When (1-ethyl-1,4-cyclohexadiene)(ethylbenzene)ruthenium adsorbed on a full inhibitor layer of pyridine (bound by pyridine → C5H4N* + ½ H2; 4.7 per nm²) on clean copper (111) surface (1.48 nm² surface unit cell, gas-phase pressure of 10 Pa) is calculated with transition-state theory on optB88-vdW//r2SCAN+rVV10 (remark: not checked against measurements; with estimated vibrations), the log10 of the equilibrium fractional coverage by the intact molecule, ignoring reactions (250 °C) is -7.3.

When the reaction O-H* + Si(NCO)4 → O-Si(NCO)3* + HNCO on methylated a-SiO$_2$ slab modeling SiOCH, bearing 2.8 Si-CH$_3$ groups and 1.4 OH groups per nm² (1.45 nm² supercell) is calculated with rev-vdW-DF2//r2SCAN+rVV10 (remark: not checked against measurements; one patch of a glass that a learned potential made; the slab may have a lower form), the reaction energy (from the separated reactants to the adsorbed products) is -1.08 eV, the reaction energy (from the separated reactants to the separated products) is -0.66 eV, the reaction energy (from the separated reactants to the separated products, with the surface annealed) is -0.75 eV and the desorption energy of the gaseous product is 0.42 eV.

We ran r2SCAN+rVV10 on an inhibitor layer of 1,2-ethanedithiol (bound by ethanedithiol → C2H5S2* + ½ H2) on clean tungsten (110) surface (1.48 nm² supercell) (remark: this method missed its lab check on layers' densities and losses) and found that its reaction energy per added molecule (from 0 to 0.7 per nm²) is -3.91 eV.

When the reaction [C4H9S]* + ZrCl4 → Cl* + [C4H9S]ZrCl3 at a full inhibitor layer of butanethiol (bound by BuSH → C4H9S* + ½ H2; 5.6 per nm²) on bare TiN(100) slab (1.78 nm² surface unit cell, gas-phase pressure of 10 Pa) is calculated with transition-state theory on rev-vdW-DF2//r2SCAN+rVV10 (remark: not checked against measurements; from a constrained structure, not a true saddle; in the adsorbed product the ligand only bridges to the surface; other bonds change too; the reference layer relaxed to a lower form; the top may be a constrained point on the way into the layer; with estimated vibrations), the log10 of the net rate per site in s⁻¹, ignoring competing reactions (150 °C) is -33.2, the log10 of the net rate per site in s⁻¹, ignoring competing reactions (250 °C) is -27.1 and the log10 of the net rate per site in s⁻¹, ignoring competing reactions (350 °C) is -22.9.